DFT results

| formula | case | theory | remark | result |
|---|---|---|---|---|
| amorphous In-Ga-Zn-O (In:Ga:Zn = 1:4:1) | O atom (bonded to 3 Ga; 3.39 Å from the defect) at an O vacancy holding two H (charge 0; as two H on metals; the missing O was bonded to 2 Ga and 1 Zn; nearest metals Ga at 1.8 Å, Ga at 2.4 Å, Zn at 2.6 Å, Ga at 3.0 Å and Ga at 3.6 Å) | r2SCAN meta-GGA | such values missed their lab check; a learned potential made the glass; includes a lasting rearrangement of the glass | quadrupole coupling C_Q of ¹⁷O 5.79 MHz; field-gradient asymmetry η 0.29 |
| amorphous In-Ga-Zn-O (In:Ga:Zn = 2:3:1) | O atom (bonded to 2 Ga and 1 Zn; 2.97 Å from the defect) at an O vacancy holding one H (charge +1; as H on metal; the missing O was bonded to 2 Ga and 1 Zn; nearest metals Ga at 1.7 Å, Ga at 1.7 Å, Zn at 2.6 Å, Ga at 3.5 Å and Zn at 3.5 Å) | r2SCAN meta-GGA | such values missed their lab check; a learned potential made the glass; includes a lasting rearrangement of the glass | quadrupole coupling C_Q of ¹⁷O 5.23 MHz; field-gradient asymmetry η 0.46 |
| amorphous oxide of In and Ga in the atomic ratio 3:1 | O atom (bonded to 3 In; 3.82 Å from the defect) at interstitial H (charge -1; as H on metal; nearest metals In at 1.8 Å, In at 1.9 Å, In at 3.0 Å, In at 3.1 Å and In at 3.1 Å) | r2SCAN meta-GGA | such values missed their lab check; a learned potential made the glass; usually not the lowest form at this charge | quadrupole coupling C_Q of ¹⁷O 4.38 MHz; field-gradient asymmetry η 0.18 |
| amorphous In-Ga-Zn-O (In:Ga:Zn = 4:1:1) | O atom (bonded to 3 In; 3.00 Å from the defect) at an O vacancy (charge +2; the missing O was bonded to 2 In and 1 Zn; nearest metals In at 2.3 Å, Zn at 2.4 Å, In at 2.6 Å, Zn at 2.9 Å and In at 3.1 Å) | HSE06 on r2SCAN geometries | such values missed their lab check; a learned potential made the glass | quadrupole coupling C_Q of ¹⁷O 6.62 MHz |
| amorphous In-Ga oxide (In:Ga = 2:1) | O atom (bonded to 2 In and 2 Ga; 2.31 Å from the defect) at an O vacancy holding one H (charge -1; as H on metal; the missing O was bonded to 1 In and 2 Ga; nearest metals Ga at 1.7 Å, Ga at 1.9 Å, In at 1.9 Å, In at 3.2 Å and In at 3.3 Å) | HSE06 on r2SCAN geometries | such values missed their lab check; a learned potential made the glass; it may ionize in a larger cell; metals trap two of the electrons, and in HSE06 such forms are almost never as stable as charge +1; the sign means little, as η is near 1 | quadrupole coupling C_Q of ¹⁷O -2.35 MHz |
| amorphous oxide of In and Ga in the atomic ratio 1:2 | O atom (bonded to 2 In and 2 Ga at 1.94 to 2.36 Å), undefected host, quenched structure no. 7 | LAK on r2SCAN geometries | such values missed their lab check; a learned potential made the glass; the sign means little, as η is near 1 | quadrupole coupling C_Q of ¹⁷O -2.24 MHz |
| amorphous oxide of Ga and Zn in the atomic ratio 5:1 | O atom (bonded to 3 Ga; 3.01 Å from the defect) at interstitial H (charge +1; as a hydroxyl; nearest metals Ga at 2.4 Å, Ga at 2.5 Å, Ga at 2.7 Å, Ga at 3.1 Å and Ga at 3.4 Å) | HSE06 on r2SCAN geometries | such values missed their lab check; a learned potential made the glass; includes a lasting rearrangement of the glass | quadrupole coupling C_Q of ¹⁷O 6.52 MHz |
| amorphous In-Ga-Zn-O (In:Ga:Zn = 1:3:6) | O atom (bonded to 1 Ga and 3 Zn; 3.34 Å from the defect) at an O vacancy (charge +2; the missing O was bonded to 1 Ga and 3 Zn; nearest metals Ga at 2.0 Å, Zn at 2.1 Å, Zn at 2.7 Å, Zn at 2.8 Å and Ga at 3.4 Å) | HSE06 on r2SCAN geometries | such values missed their lab check; a learned potential made the glass | quadrupole coupling C_Q of ¹⁷O 2.46 MHz |